DFT results

When Al_Mg in Ag2MgSiTe4 (space group I-42m) (in the growth environment that most promotes this defect) is calculated with r²SCAN+rVV10 with HSE06 band edges, the formation energy with the Fermi level at midgap is 0.82 eV.
We ran r²SCAN+rVV10 with HSE06 band edges on C_Sb in AgBa2Sb (space group Fm-3m) (in the growth environment that most promotes this defect) and found that its formation energy with the Fermi level at midgap is 4.14 eV.
When N_Se in BaCu2GeSe4 (space group P3_121) (6c position, (x, y, z) = (0.11, 0.77, 0.5), growth chemical potentials minimizing the defect's E_form) is calculated with r²SCAN+rVV10 with HSE06 band edges, the formation energy with the Fermi level at midgap is 2.48 eV.
When H_i in ordered WSe0.5S1.5 (space group Pm) (in the growth environment that most promotes this defect) is calculated with r²SCAN+rVV10 with HSE06 band edges, the formation energy with the Fermi level at midgap is 2.07 eV.
When P_i in chalcopyrite GaAs0.5P0.5 (in the growth environment that most promotes this defect) is calculated with r²SCAN with HSE06 band edges, the formation energy with the Fermi level at midgap is 3.54 eV.
We ran r²SCAN+rVV10 with HSE06 band edges on Al_Se in Al2Se3 (aluminium selenide) (space group Cc) (4a (0.15, 0.25, 0.89), allowed μi giving the lowest defect ΔHf) (remark: further charges may be stable) and found that its formation energy with the Fermi level at midgap is 2.26 eV.
When Ti_Zn in B2O6TiZn (space group P2_1/c) (in the growth environment that most promotes this defect) is calculated with r²SCAN with HSE06 band edges (remark: further charges may be stable), the formation energy with the Fermi level at midgap is -2.14 eV.
When interstitial H in CaMgSi (space group Pnma) (in the growth that favours it most) is calculated with r²SCAN with HSE06 band edges (remark: further charges may be stable), the formation energy with the Fermi level at midgap is 0.82 eV.